Calculated properties

1. TaNi4P2 [#136], (001) face, film thickness 3.5 Å: r2SCAN+rVV10 (remark: doubtful: it includes the strain energy of another functional's geometry) surface energy 2.3 J/m2
2. ScAgTe2 [#164], (11-20) face, film thickness 10.4 Å: SOGGA electron affinity 4.4 eV
3. W2Mo8AlNi [#2]: r2SCAN meta-GGA mean distance from Ni to its 14 nearest neighbours 2.889 Å
4. TiRuRhAl [F-43m]: r2SCAN+rVV10 (remark: doubtful: the gap is so narrow that the bands may be crossed or inverted) theoretical band gap 0.1 eV
5. Co2NiAl [#123], Ga substituting for Al, substitution level 1/8: PBEsol+DMFT largest lasting moment of a d shell in the paramagnet 0.750 μB, largest instantaneous moment of a d shell 1.552 μB
6. Zr3IrNi2Zn3 [#189]: DFT (PBEsol) (remark: without LO-TO splitting) top optical phonon 248 cm-1
7. gamma2-Mn5Al8 [R3m], Cr substituting for Al (next to 9 Al and 3 Mn), 1 in 16: HSE06 hybrid DFT density of states within about 0.4 eV of the Fermi level 0.406 states/eV per atom, spin polarisation near the Fermi level -29.24 %, net spin moment of the cell 38.48 μB, largest spin moment on one atom 4.026 μB
8. Lu4Te3S2O2 [#5]: r2SCAN meta-GGA (remark: doubtful) mean electron mass 0.24 m_e